Calculated properties

HfSSe (Pm, no. 6), As_S center (site 1 of 4), As doping level: 12.5% by PBE+D3(BJ) → lattice parameter a 6.340 Å, unit-cell parameter b 3.666 Å, lattice parameter c 11.73 Å, mean dopant–neighbour distance over the 3 closest atoms 2.679 Å, relative change in mean atomic volume -0.835 %
LiAgO (I4/mmm) by DFT-PBEsol (remark: doubtful: it includes the strain energy of another functional's geometry) → enthalpy of formation -1.05 eV per atom
Ge₇Pd₆Pt₂Si (Cm, no. 8) by DFT-PBEsol → V/N 15.8 A^3/atom
SbI3Cl2F6 (P-1) by SevenNet-0+D3(BJ) (machine-learned potential) (remark: doubtful: the cell and its end members may not have kept one structure) → ΔE_mix vs. P1̄ SbI₃Cl₈ and P1̄ SbI₃F₈ 38.85 meV/atom
GeSiN2O (Cc), (010) surface, 11.3 Å film by HSE06@PBE → E_vac − E_CBM 3.63 eV
Mo₄SSeTe₆ (Pm, no. 6), atomically thin sheet, number of layers: 1 by PET-MAD-S 1.6 (machine-learned potential) (remark: doubtful: it includes the strain energy of another functional's geometry) → enthalpy of formation -0.37 eV per atom
CrTaO₄ (chromium(III) tantalate) (I4₁md, no. 109), (110) facet, 4.6 Å thick film by DFT-PBEsol → E_surf 1.26 J m-2
TiN (titanium(III) nitride), (001) facet, 12.6 Å thick film by RPBE → vacuum work function 2.67 eV; vs experiment: TiN (Fm-3m): work function 3.74 eV
Ge (germanium) (R3̄m, no. 166), Ga_Ge center, 12.5% Ga doping, +1.6% biaxial strain in the (111) plane by DFT-r2SCAN → calculated occupied-unoccupied gap 0.000 eV
ilmenite cadmium metastannate (R3̄, no. 148), Vac_Sn[0] center, supercell of 30 atoms by HSE06@PBE → calculated occupied-unoccupied gap 0.346 eV, net spin magnetisation per cell 4 μB, maximum site-projected spin moment 0.470 μB
YSc2N3 (Immm), (010) surface, 7.0 Å film by DFT-PBE → ionisation energy 3.33 eV
Ti3VC2N2 (R3m), S substituting for C (next to 3 Ti and 3 V), 25% S by DFT-PBEsol → lattice parameter a 3.007 Å, lattice parameter c 30.31 Å, mean dopant–neighbour distance over the 6 closest atoms 2.492 Å, relative change in mean atomic volume 6.086 %